DFT results

Task: estimate the Boltzmann equation in r²SCAN+U result for BeCr2O4 in Pnma (remark: without scattering by spins).
Answer: ratio of maximum to minimum directional lattice thermal conductivity at room temperature from the Boltzmann transport equation with r2SCAN+U 1.31, κ<sub>lat</sub> along the lowest-conductivity axis (T = 300 K, BTE, r²SCAN+U) 40.55 W/m·K and average lattice thermal conductivity at room temperature (r2SCAN+U) 47.72 W/m·K

Q: What does Boltzmann equation in r²SCAN+U give for Mn<sub>2</sub>O<sub>5</sub>Sr<sub>2</sub> in Pbam (remark: without scattering by spins)?
A: The ratio of maximum to minimum directional lattice thermal conductivity at room temperature from the Boltzmann transport equation with r2SCAN+U is 1.52, the κ<sub>lat</sub> along the lowest-conductivity axis (T = 300 K, BTE, r²SCAN+U) is 4.18 W/m·K, the average lattice thermal conductivity at room temperature from the Boltzmann transport equation with r2SCAN+U is 5.02 W/m·K and the average κ<sub>lat</sub> (r2SCAN+U, 300 K, grain size 20 nm) is 2.78 W/m·K.

Task: estimate the Boltzmann equation in r²SCAN+U result for Ni<sub>9</sub>O<sub>10</sub>Zn in P-1 (remark: without scattering by spins).
Answer: ratio of maximum to minimum directional lattice thermal conductivity at room temperature from the Boltzmann transport equation with r2SCAN+U 1.13, κ<sub>lat</sub> along the lowest-conductivity axis (T = 300 K, BTE, r²SCAN+U) 19.70 W/m·K and average lattice thermal conductivity at room temperature (r2SCAN+U) 21.05 W/m·K

Q: What does Boltzmann equation in r²SCAN+U give for Bi<sub>3</sub>LaNi<sub>4</sub>O<sub>12</sub> in P1 (remark: without scattering by spins)?
A: The ratio of maximum to minimum directional lattice thermal conductivity at room temperature from the Boltzmann transport equation with r2SCAN+U is 1.30, the κ<sub>lat</sub> along the lowest-conductivity axis (T = 300 K, BTE, r²SCAN+U) is 1.77 W/m·K and the average lattice thermal conductivity at room temperature (r2SCAN+U) is 2.00 W/m·K.

Q: What does Boltzmann equation in r²SCAN+U give for dinickel orthosilicate (Ni<sub>2</sub>SiO<sub>4</sub>) in Pnma (remark: without scattering by spins)?
A: The ratio of maximum to minimum directional lattice thermal conductivity at room temperature from the Boltzmann transport equation with r2SCAN+U is 1.79, the r2SCAN+U phonon thermal conductivity at room temperature in the direction of poorest heat conduction is 8.70 W/m·K and the average lattice thermal conductivity at room temperature from the Boltzmann transport equation with r2SCAN+U is 12.43 W/m·K.

Q: What does Boltzmann equation in r²SCAN+U give for BaO<sub>6</sub>W<sub>2</sub> in C2/m (remark: without scattering by spins)?
A: The ratio of maximum to minimum directional lattice thermal conductivity at room temperature from the Boltzmann transport equation with r2SCAN+U is 2.01, the κ<sub>lat</sub> along the lowest-conductivity axis (T = 300 K, BTE, r²SCAN+U) is 2.17 W/m·K, the average lattice thermal conductivity at room temperature from the Boltzmann transport equation with r2SCAN+U is 3.54 W/m·K and the average κ<sub>lat</sub> (r2SCAN+U, 300 K, grain size 50 nm) is 2.6 W/m·K.

Task: estimate the Boltzmann equation in r²SCAN+U result for bismuth nickel oxide (BiNiO<sub>3</sub>) in P-1 (remark: without scattering by spins).
Answer: ratio of maximum to minimum directional lattice thermal conductivity at room temperature from the Boltzmann transport equation with r2SCAN+U 1.47, κ<sub>lat</sub> along the lowest-conductivity axis (T = 300 K, BTE, r²SCAN+U) 2.65 W/m·K, average lattice thermal conductivity at room temperature from the Boltzmann transport equation with r2SCAN+U 3.21 W/m·K and average κ<sub>lat</sub> (r2SCAN+U, 300 K, grain size 50 nm) 1.9 W/m·K

Q: What does Boltzmann equation in r²SCAN+U give for SrV2(PO4)2F2 in P1 (remark: without scattering by spins)?
A: The ratio of maximum to minimum directional lattice thermal conductivity at room temperature from the Boltzmann transport equation with r2SCAN+U is 1.45, the κ<sub>lat</sub> along the lowest-conductivity axis (T = 300 K, BTE, r²SCAN+U) is 2.38 W/m·K and the average lattice thermal conductivity at room temperature (r2SCAN+U) is 2.92 W/m·K.

Q: What does Boltzmann equation in r²SCAN+U give for lithium nickel vanadate (LiNiVO<sub>4</sub>) in Imma (remark: without scattering by spins)?
A: The ratio of maximum to minimum directional lattice thermal conductivity at room temperature from the Boltzmann transport equation with r2SCAN+U is 1.45, the r2SCAN+U phonon thermal conductivity at room temperature in the direction of poorest heat conduction is 7.22 W/m·K and the average lattice thermal conductivity at room temperature from the Boltzmann transport equation with r2SCAN+U is 8.87 W/m·K.

Q: What does Boltzmann equation in r²SCAN+U give for Cr<sub>2</sub>O<sub>5</sub>P in C2/c (remark: without scattering by spins)?
A: The ratio of maximum to minimum directional lattice thermal conductivity at room temperature from the Boltzmann transport equation with r2SCAN+U is 1.86, the κ<sub>lat</sub> along the lowest-conductivity axis (T = 300 K, BTE, r²SCAN+U) is 5.03 W/m·K, the average lattice thermal conductivity at room temperature from the Boltzmann transport equation with r2SCAN+U is 6.67 W/m·K and the average κ<sub>lat</sub> (r2SCAN+U, 300 K, grain size 50 nm) is 4.2 W/m·K.

Task: estimate the Boltzmann equation in r²SCAN+U result for CrO<sub>6</sub>Zr<sub>2</sub> in P-1 (remark: without scattering by spins).
Answer: ratio of maximum to minimum directional lattice thermal conductivity at room temperature from the Boltzmann transport equation with r2SCAN+U 1.49, κ<sub>lat</sub> along the lowest-conductivity axis (T = 300 K, BTE, r²SCAN+U) 6.94 W/m·K and average lattice thermal conductivity at room temperature (r2SCAN+U) 8.80 W/m·K

Measurements on MnO2 (I4/m) find a thermal conductivity of 0.65 W/(m K) (α, 300 K, n-type, hydrothermally synthesized sample).
Task: estimate the Boltzmann equation in r²SCAN+U result for α-manganese(IV) oxide (remark: without scattering by spins).
Answer: ratio of maximum to minimum directional lattice thermal conductivity at room temperature from the Boltzmann transport equation with r2SCAN+U 3.09, κ<sub>lat</sub> along the lowest-conductivity axis (T = 300 K, BTE, r²SCAN+U) 35.97 W/m·K and average lattice thermal conductivity at room temperature (r2SCAN+U) 61.02 W/m·K

Task: estimate the Boltzmann equation in r²SCAN+U result for Ag<sub>2</sub>CuMnO<sub>4</sub> in P2/m (remark: without scattering by spins).
Answer: ratio of maximum to minimum directional lattice thermal conductivity at room temperature from the Boltzmann transport equation with r2SCAN+U 3.14, κ<sub>lat</sub> along the lowest-conductivity axis (T = 300 K, BTE, r²SCAN+U) 6.10 W/m·K and average lattice thermal conductivity at room temperature (r2SCAN+U) 13.24 W/m·K

Q: What does Boltzmann equation in r²SCAN+U give for murdochite-type Ni6MnO8 in Fm-3m (remark: without scattering by spins)?
A: The ratio of maximum to minimum directional lattice thermal conductivity at room temperature from the Boltzmann transport equation with r2SCAN+U is 1.00, the κ<sub>lat</sub> along the lowest-conductivity axis (T = 300 K, BTE, r²SCAN+U) is 16.74 W/m·K and the average lattice thermal conductivity at room temperature from the Boltzmann transport equation with r2SCAN+U is 16.74 W/m·K.

Q: What does Boltzmann equation in r²SCAN+U give for Gd2MoO6 in C2/c (remark: without scattering by spins)?
A: The ratio of maximum to minimum directional lattice thermal conductivity at room temperature from the Boltzmann transport equation with r2SCAN+U is 1.42, the κ<sub>lat</sub> along the lowest-conductivity axis (T = 300 K, BTE, r²SCAN+U) is 2.32 W/m·K, the average lattice thermal conductivity at room temperature from the Boltzmann transport equation with r2SCAN+U is 2.70 W/m·K and the average κ<sub>lat</sub> (r2SCAN+U, 300 K, grain size 20 nm) is 1.57 W/m·K.

Q: What does Boltzmann equation in r²SCAN+U give for Cu2NiO3 in Pmmn (remark: without scattering by spins)?
A: The ratio of maximum to minimum directional lattice thermal conductivity at room temperature from the Boltzmann transport equation with r2SCAN+U is 1.63, the κ<sub>lat</sub> along the lowest-conductivity axis (T = 300 K, BTE, r²SCAN+U) is 15.59 W/m·K and the average lattice thermal conductivity at room temperature (r2SCAN+U) is 20.36 W/m·K.

Q: What does Boltzmann equation in r²SCAN+U give for MgMo<sub>2</sub>O<sub>4</sub> in Fd-3m (remark: without scattering by spins)?
A: The ratio of maximum to minimum directional lattice thermal conductivity at room temperature from the Boltzmann transport equation with r2SCAN+U is 1.00, the κ<sub>lat</sub> along the lowest-conductivity axis (T = 300 K, BTE, r²SCAN+U) is 30.70 W/m·K, the average lattice thermal conductivity at room temperature from the Boltzmann transport equation with r2SCAN+U is 30.70 W/m·K and the average κ<sub>lat</sub> (r2SCAN+U, 300 K, grain size 50 nm) is 9.3 W/m·K.

Q: What does Boltzmann equation in r²SCAN+U give for NiO<sub>5</sub>Ti<sub>2</sub> in Cmcm (remark: without scattering by spins)?
A: The ratio of maximum to minimum directional lattice thermal conductivity at room temperature from the Boltzmann transport equation with r2SCAN+U is 1.08, the κ<sub>lat</sub> along the lowest-conductivity axis (T = 300 K, BTE, r²SCAN+U) is 8.63 W/m·K, the average lattice thermal conductivity at room temperature from the Boltzmann transport equation with r2SCAN+U is 8.87 W/m·K and the average κ<sub>lat</sub> (r2SCAN+U, 300 K, grain size 20 nm) is 3.53 W/m·K.

Task: estimate the Boltzmann equation in r²SCAN+U result for Cu<sub>3</sub>MgO<sub>14</sub>V<sub>4</sub> in P1 (remark: without scattering by spins).
Answer: ratio of maximum to minimum directional lattice thermal conductivity at room temperature from the Boltzmann transport equation with r2SCAN+U 1.83, κ<sub>lat</sub> along the lowest-conductivity axis (T = 300 K, BTE, r²SCAN+U) 1.02 W/m·K and average lattice thermal conductivity at room temperature (r2SCAN+U) 1.55 W/m·K

Q: What does Boltzmann equation in r²SCAN+U give for AlMoO<sub>3</sub> in P2<sub>1</sub>/c (remark: without scattering by spins)?
A: The ratio of maximum to minimum directional lattice thermal conductivity at room temperature from the Boltzmann transport equation with r2SCAN+U is 1.31, the κ<sub>lat</sub> along the lowest-conductivity axis (T = 300 K, BTE, r²SCAN+U) is 11.05 W/m·K and the average lattice thermal conductivity at room temperature from the Boltzmann transport equation with r2SCAN+U is 12.80 W/m·K.

Q: What does Boltzmann equation in r²SCAN+U give for O3-lithium chromite (remark: without scattering by spins)?
A: The ratio of maximum to minimum directional lattice thermal conductivity at room temperature from the Boltzmann transport equation with r2SCAN+U is 3.83, the r2SCAN+U phonon thermal conductivity at room temperature in the direction of poorest heat conduction is 5.29 W/m·K and the average lattice thermal conductivity at room temperature from the Boltzmann transport equation with r2SCAN+U is 15.27 W/m·K.

Task: estimate the Boltzmann equation in r²SCAN+U result for CaGe<sub>2</sub>NiO<sub>6</sub> in C2/c (remark: without scattering by spins).
Answer: ratio of maximum to minimum directional lattice thermal conductivity at room temperature from the Boltzmann transport equation with r2SCAN+U 1.60, κ<sub>lat</sub> along the lowest-conductivity axis (T = 300 K, BTE, r²SCAN+U) 4.61 W/m·K, average lattice thermal conductivity at room temperature from the Boltzmann transport equation with r2SCAN+U 5.78 W/m·K and average κ<sub>lat</sub> (r2SCAN+U, 300 K, grain size 50 nm) 3.6 W/m·K

Task: estimate the Boltzmann equation in r²SCAN+U result for O<sub>9</sub>Ti<sub>2</sub>V<sub>4</sub> in P-3c1 (remark: without scattering by spins).
Answer: ratio of maximum to minimum directional lattice thermal conductivity at room temperature from the Boltzmann transport equation with r2SCAN+U 1.09, κ<sub>lat</sub> along the lowest-conductivity axis (T = 300 K, BTE, r²SCAN+U) 14.14 W/m·K and average lattice thermal conductivity at room temperature (r2SCAN+U) 15.0 W/m·K

Q: What does Boltzmann equation in r²SCAN+U give for BiGaMnO<sub>5</sub> in Pbam (remark: without scattering by spins)?
A: The ratio of maximum to minimum directional lattice thermal conductivity at room temperature from the Boltzmann transport equation with r2SCAN+U is 1.18, the κ<sub>lat</sub> along the lowest-conductivity axis (T = 300 K, BTE, r²SCAN+U) is 3.86 W/m·K and the average lattice thermal conductivity at room temperature (r2SCAN+U) is 4.16 W/m·K.